First-principles data

reactant complex for gas-phase abstraction from Nb(CH3O)5 by atomic chlorine to give Nb(CH3O)4(HCHO) and HCl, doublet; r2SCAN-D4//ωB97X-D3(BJ) (remark: not checked against measurements); relative enthalpy ΔH at 298 K (isolated reactants taken as zero): -113.5 kJ mol⁻¹
the reaction Hf(CH3O)(MeCp)2(CH3)* → Hf(CH3O)(MeCp)2(CH2)* + H* on Si-terminated HfSi(210) (axes b < c < a); harmonic transition-state theory on rev-vdW-DF2 (remark: this method missed its lab check on barriers); log10 of the forward rate constant in s⁻¹ at 200 °C: 0.8; log10 of the forward rate constant in s⁻¹ at 300 °C: 3.0; log10 of the forward rate constant in s⁻¹ at 400 °C: 4.5; log10 of the reverse rate coefficient in s⁻¹ per surface site at 300 °C, for unit coverages of the reacting species: -1.6; base-10 logarithm of the reactive sticking coefficient at 300 °C: -2.4
N-vacancy defect near the interface of an amorphous Al2O3 film on amorphous Si3N4, 3.1 Å into the amorphous Si3N4 from interface 2, at a site bonded to 3 Si, Fermi level at the VBM of amorphous Si3N4, against N2 molecules; HISS (remark: one site in one model; the carrier is trapped on other atoms nearby; not checked against measurements); E_f (q = +2): 0.55 eV
H:Ge(100)-(2×1) with one Ge–H bond per dimer atom, ordered monolayer of the alkene C13H26O (Ge-H* + R-CH=CH2 → Ge-CH2CH2R*, R = 11-hydroxyundecyl), 3.13 molecules per nm², 1 per cell; BEEF-vdW on rev-vdW-DF2 geometries (remark: this kind of calculation missed its lab check; such changes were mostly too negative); coating-induced work function change Δφ from the vacuum level shift under flat-band conditions: -0.26 eV
the aqueous cleavage of the Ge-Ge bond of GeH-Ge at a corner of a ten-atom cage cut from germanium and capped with H, as on a (111) face (a cluster model of germanium) by water, 3 further explicit waters, in pure water, direct path with no adduct; LC-ωPBE-D3(BJ)/SMD//B3LYP-D4 (remark: this method missed its lab check; rough, as its top isn't a saddle; ωB97M-V's barriers for Ge and SiGe are far above those from measured etch rates); ΔG‡ at 25 °C (maximum rise in G from the reactants or any prior minimum): 185.9 kJ mol⁻¹; common logarithm of the transition-state theory (TST) rate per bond per second in pure water at 25 °C: -19.8
In vacancy in the interfacial region of pseudomorphic In0.5Ga0.5As on InP(001), 3.7 Å into the InP from interface 1, at a site bonded to 4 P; DFT-HSE06 (remark: one site in one model; this method missed its lab check); isotropic P-31 hyperfine parameter of the atom with the largest spin population, charge -2: 269.1 MHz
amorphous In-Zn mixed oxide with a molar In-to-Zn ratio of 1:5, O atom (neighbours Zn at 2.02 Å (which has 4 O), Zn at 2.04 Å (5 O), Zn at 2.05 Å (4 O), In at 2.20 Å (6 O), Zn at 2.28 Å (5 O)), defect-free, quenched sample 5, 1 eV broadening, energy scale calibrated to ZnO's measured peak; r2SCAN with half a core hole (remark: such values missed their lab check; a learned potential made the glass); leading-edge position of the O K-edge XAS at σ_abs = 0.25 Mb: 532.10 eV; O K-edge XAS intensity-weighted average energy (IWAE, 528–548 eV): 538.75 eV; location of the 1st of 2 maxima in the O K-edge absorption cross-section: 533.7 eV; E_peak (O K-edge XAS, 2nd of 2 peaks): 538.4 eV
reaction Ir(CH2CHCHCH2)(Cp)* → Ir(cyclo[CCHCHCHCH])(CH2CHCHCH2)* + H* on Ir(111) precovered with 7.4 O per nm², 1.61 nm² cell; harmonic transition-state theory on r2SCAN+rVV10//rev-vdW-DF2 (remark: the same calculation in rev-vdW-DF2 missed its lab check on clean surfaces' barriers; any barrier to entering the layer is left out; may be too fast, as any rise to the separated fragments isn't counted); log10(sr) at 300 °C, with sr the reactive sticking coefficient without blocking by the layer: 0.0